Crystal & Space group & Case & Method & Remark & top zone-centre optical mode [cm-1] & experimental value \\
\hline
Na2RbPS4 & I-42m & - & SOGGA & without LO-TO splitting & 537 & - \\
Ti3Ir2NiInAl2 & Amm2 & - & DFT-PBEsol & without LO-TO splitting & 355 & - \\
Sr$_{2}$PtH$_{4}$ & #139 & biaxial ε$_{∥}$ = +2%, (001) plane & vdW-DF3-opt1 & without LO-TO splitting & 1992 & - \\
MgSnTe$_{2}$ & #166 & 1.5 GPa & PET-OMAD-S (machine-learned potential) & without LO-TO splitting & 251 & - \\
FePt$_{2}$Hg & #123 & - & DFT-r2SCAN & without LO-TO splitting & 234 & - \\
Ta$_{4}$Au & #69 & - & DFT-PBEsol & without LO-TO splitting & 162 & - \\
BaSr5Si2O10 & Fmm2 & -1.2% biaxial strain in the (001) plane & DFT-r2SCAN & without LO-TO splitting & 945 & - \\
Au5In & P4/mmm & - & PET-OMAD-S (machine-learned potential) & without LO-TO splitting & 147 & - \\
Nb$_{10}$PbSi & #12 & - & SevenNet-0 (machine-learned potential) & without LO-TO splitting & 247 & - \\
Ca$_{2}$MgBiAs & #36 & - & PET-OMat-S (machine-learned potential) & without LO-TO splitting & 267 & - \\
Nb$_{2}$CrMn & #225 & ε_[001] = -2%, uniaxial & DFT-PBEsol & without LO-TO splitting & 277 & - \\
scheelite CaWO$_{4}$ & - & applied [110]–[001] shear of +3.38% & DFT-PBEsol & without LO-TO splitting & 906 & unstrained CaWO4 (scheelite, I41/a): highest zone-centre phonon 912 cm⁻¹ (single crystal, Raman, Ag mode) \\
Sc$_{2}$O & #186 & - & MACE-MPA-0 (machine-learned potential) & without LO-TO splitting & 359 & - \\
Sn$_{5}$C & #156 & - & DFT-HSE06 & without LO-TO splitting & 539 & - \\
CdHgC$_{4}$N$_{4}$Se$_{3}$S & #1 & - & DFT-PBEsol & without LO-TO splitting & 2156 & - \\
KBaHgBi & F-43m & - & DFT-r2SCAN & without LO-TO splitting & 117 & - \\